Calculated properties

According to r2SCAN meta-GGA, orthorhombic LaPt [Pnma] has a real part of the dielectric constant at a wavelength of 633 nm of 6.5 and a dielectric loss factor ε″ at 633 nm wavelength of 12.
According to r2SCAN meta-GGA, Y6CS5 [C2/m] has a real part of the dielectric constant at a wavelength of 633 nm of -2.5 and a dielectric loss factor ε″ at 633 nm wavelength of 1.9.
According to r2SCAN meta-GGA, orthorhombic MgIn2Sn3 [Cmmm] has a real part of the dielectric constant at a wavelength of 633 nm of -33 and a dielectric loss factor ε″ at 633 nm wavelength of 31.
At the r2SCAN meta-GGA level, cubic CaPt4In [F-43m] shows a real part of the dielectric constant at a wavelength of 633 nm of 4.4 and a dielectric loss factor ε″ at 633 nm wavelength of 29.
At the r2SCAN meta-GGA level, orthorhombic PdPt5Sb2 [Pbam] shows a real part of the dielectric constant at a wavelength of 633 nm of 5.3 and a dielectric loss factor ε″ at 633 nm wavelength of 31.
At the r2SCAN meta-GGA level, tetragonal Rh3IrGa4 [P4/mmm] shows a real part of the dielectric constant at a wavelength of 633 nm of 5.4 and a dielectric loss factor ε″ at 633 nm wavelength of 16.
At the r2SCAN+rVV10 level, Ba3Rh2Bi4 [C2/m] shows a real part of the dielectric constant at a wavelength of 633 nm of 1.4 and a dielectric loss factor ε″ at 633 nm wavelength of 14.
At the r2SCAN meta-GGA level, cubic SrCaB12 [Fm-3m] shows a real part of the dielectric constant at a wavelength of 633 nm of 10 and a dielectric loss factor ε″ at 633 nm wavelength of 0.14.
At the r2SCAN meta-GGA level, CaHfRu6B4 [Pmmm] shows a real part of the dielectric constant at a wavelength of 633 nm of -0.64 and a dielectric loss factor ε″ at 633 nm wavelength of 13.
At the r2SCAN meta-GGA level, monoclinic Ca8NiAg2 [C2/m] shows a real part of the dielectric constant at a wavelength of 633 nm of -9.7 and a dielectric loss factor ε″ at 633 nm wavelength of 7.6.
According to r2SCAN meta-GGA, InTiSe2 [R-3m] has a real part of the dielectric constant at a wavelength of 633 nm of -2.0 and a dielectric loss factor ε″ at 633 nm wavelength of 8.9.
According to r2SCAN meta-GGA, Y3N2S [P63/mmc] has a real part of the dielectric constant at a wavelength of 633 nm of -1.6 and a dielectric loss factor ε″ at 633 nm wavelength of 3.8.
At the r2SCAN meta-GGA level, tetragonal Y2AuO2 [I4/mmm] shows a real part of the dielectric constant at a wavelength of 633 nm of 0.79 and a dielectric loss factor ε″ at 633 nm wavelength of 1.4.
At the r2SCAN meta-GGA level, Zr5CuAl2 [Pbam] shows a real part of the dielectric constant at a wavelength of 633 nm of -1.6 and a dielectric loss factor ε″ at 633 nm wavelength of 22.
At the r2SCAN meta-GGA level, PdCrO4 [I41md] shows a real part of the dielectric constant at a wavelength of 633 nm of 6.5 and a dielectric loss factor ε″ at 633 nm wavelength of 7.7.
According to r2SCAN meta-GGA, monoclinic YZn11Ge [C2/m] has a real part of the dielectric constant at a wavelength of 633 nm of -11 and a dielectric loss factor ε″ at 633 nm wavelength of 40.